Calculated properties

* melt-quenched amorphous InGaZnO4 (quench rate 270 K/ps), O atom (bonded to 3 Ga; 2.66 Å from the defect) at interstitial H (charge -1; as a hydroxyl; nearest metals Ga at 2.5 Å, Zn at 2.6 Å, Ga at 2.6 Å, In at 2.8 Å and Ga at 3.0 Å): r²SCAN (remark: not checked against measurements; a learned potential made the glass; metals trap two of the electrons, and in HSE06 such forms are almost never as stable as charge +1; includes a lasting rearrangement of the glass; without the cell's charged background, about 0.2 eV higher per unit of positive charge; with the core hole its sign may differ) O 1s BE shift (initial state only) vs. mean O BE of the defect-free film 0.80 eV, O 1s binding energy shift in the initial-state approximation, relative to the same atom without the defect 0.21 eV
* (101)-oriented α-cristobalite SiO2 with surface concentrations of 2.4 × 10¹⁴ OSi(CH3)3/cm² and 2.4 × 10¹⁴ OH/cm², C atom (in C4F6; bonded to 2 F and C) of reacted hexafluorobutadiene (turned into C5H3F6 (with CH3 from the slab, on Si)), coverage 0.61 × 10¹⁴ cm⁻²: HSE06 ΔSCF on r2SCAN+rVV10 geometries (remark: its lab check passed, but had no case like this; one of several forms of this termination; other products may be lower) C 1s core ionization energy (relative to the vacuum level of the surface with no adsorbate, calibrated using one experimental peak) 294.61 eV
* ZnO (zinc oxide), N_i defect, overall spin moment 2 μB when the defect charge is +1, 1 μB when it is 0: DD-r2SCAN (remark: from an extrapolated curve; such values missed their lab check) lattice relaxation energy in charge state 0, starting from the relaxed structure of charge state +1 1.30 eV, Huang–Rhys factor in charge state 0, starting from the geometry of charge state +1 32
* Cu substituting for one Ru atom at a depth of 2.1 Å in Ru(0001): BEEF-vdW on rescaled rev-vdW-DF2 geometries (remark: the same calculation in rev-vdW-DF2 missed its lab check on pure metals) substitution energy E_sub (Cu on the Ru site, elemental solid reference states) 0.88 eV, energy change on moving the impurity to this site from an equivalent site 4.2 Å below the surface 0.09 eV